Computed values

spinel In2CdO4 by r²SCAN+rVV10 → formation energy -1.7 eV/atom
HfTl4S4 [Cc, monoclinic] by PBE → computed band gap 2.6 eV
Li2PbMgO4 [I-4m2] by r²SCAN → density 6.17 g/cm³, energy above competing phases 11 meV/atom, cohesive energy 4.30 eV/atom
CuVO3 [I4/mmm] by r²SCAN+U → formation energy -1.7 eV/atom